DFT results

We ran r²SCAN+rVV10 on a gain peak (mostly the O-H stretch of weakly hydrogen-bonded OH bonded to Si; the lower in wavenumber of 2 such) in the infrared difference spectrum (after less before, reacting groups only, field normal to the surface, 20 cm-1 line width) of the step O-MoOCl3* + NH3 → O-MoOCl2(NH2)* + HCl (earlier: MoOCl4 binds at O-H and loses Cl as HCl) on hydroxylated (101) face of α-cristobalite SiO2 with 4.9 OH nm⁻² present as single silanols (1.6 nm² supercell) (remark: not checked against measurements; the product may have lower forms) and found that its gain in integrated IR intensity per cell, taken as that of one line of matching height is 73 km/mol.
When a gain peak (mostly the bend of OH bonded to three Al) in the infrared difference spectrum (after less before, reacting groups only, field normal to the surface, 20 cm-1 line width) of the step O-SiMe3* + AlMe3 → O-AlMe2* + SiMe4 (earlier: SiMe3(NMe2) binds at O-H and loses NMe2 as HNMe2) on hydroxylated α-Al2O3(0001), with 15.3 bridging OH per nm² (1.4 nm² cell) is calculated with r²SCAN+rVV10 (remark: not checked against measurements; the product may have lower forms), the gain in integrated IR intensity per cell, taken as that of one line of matching height is 8.2 km/mol.
We ran r²SCAN+rVV10 on a gain peak (mostly the O-H stretch of hydrogen-bonded OH bonded to Si) in the infrared difference spectrum (after less before, reacting groups only, field normal to the surface, 20 cm-1 line width) of the step O-SiH2(NEt2)* + H2O → O-SiH2(OH)* + HNEt2 (earlier: SiH2(NEt2)2 binds at O-H and loses NEt2 as HNEt2) on a-InGaZnO4 (6.9 OH/nm²) (1.2 nm² supercell) (remark: not checked against measurements; one small patch, and a learned potential made the glass; the product may have lower forms) and found that its gain in integrated IR intensity per cell, taken as that of one line of matching height is 17 km/mol.
We ran r²SCAN+rVV10 on a gain peak (mostly the antisymmetric C-H stretch of CH3 bonded to Si) in the infrared difference spectrum (after less before, reacting groups only, field normal to the surface, 20 cm-1 line width) of the step SiH3CH3(g) → SiH2CH3* + H* (at an adatom and the nearest rest atom (bare Si and bare Si)) on clean Si(111)-2×2 with adatoms (1.5 nm² cell) (remark: not checked against measurements; the product may have lower forms) and found that its gain in integrated IR intensity per cell, taken as that of one line of matching height is 1.4 km/mol.